Computed values

r²SCAN+SOC run on ThGeTe (space group I4/mmm), (100) surface plane, 8.3 Å film (remark: doubtful) finished: electronic density of states near the Fermi level (within about 0.2 eV) = 0.221 states/eV per atom
DFT-PBE run on ThCr2Si2-type BaCo2As2, (101) surface plane, 7.6 Å film finished: electronic density of states near the Fermi level (within about 0.2 eV) = 0.571 states/eV per atom, largest atomic spin magnetic moment = 0.000 μB
DFT (LDA) run on MgAg2 (space group C2/m) finished: electronic density of states near the Fermi level (within about 0.2 eV) = 0.261 states/eV per atom
DFT-r2SCAN run on VC, (001)-cut slab, about 8 Å thick, with W for the outermost V finished: electronic density of states near the Fermi level (within about 0.2 eV) = 0.532 states/eV per atom
DFT-PBEsol run on NiCuAl3 (space group P3m1) finished: electronic density of states near the Fermi level (within about 0.2 eV) = 0.199 states/eV per atom
DFT (LDA) run on TaWMo (space group Fmm2), (100) surface, 7.9 Å film finished: electronic density of states near the Fermi level (within about 0.2 eV) = 0.954 states/eV per atom
DFT-PBE run on MoNi4 (space group I4/m), (110) surface plane, 8.1 Å film finished: electronic density of states near the Fermi level (within about 0.2 eV) = 1.318 states/eV per atom
LDA (VWN) run on B1 AlAs, (001) surface plane, 5.2 Å film finished: electronic density of states near the Fermi level (within about 0.2 eV) = 0.465 states/eV per atom
DFT-r2SCAN run on Ir3Rh (space group C2/m), (010) surface, 8.1 Å film finished: electronic density of states near the Fermi level (within about 0.2 eV) = 1.226 states/eV per atom
DFT-r2SCAN run on W2Mo3 (space group C2/m) finished: electronic density of states near the Fermi level (within about 0.2 eV) = 0.515 states/eV per atom
vdW-DF-cx run on Co2AgCu (space group Cm) finished: electronic density of states near the Fermi level (within about 0.2 eV) = 0.912 states/eV per atom, avg. Fermi velocity vF = 2.888 10⁵ m/s, spin polarisation in the vicinity of the Fermi level = -63.43 %, largest atomic spin magnetic moment = 1.567 μB
DFT-PBEsol run on WMo2 (space group Fmmm), (100) surface, 7.8 Å film finished: electronic density of states near the Fermi level (within about 0.2 eV) = 1.114 states/eV per atom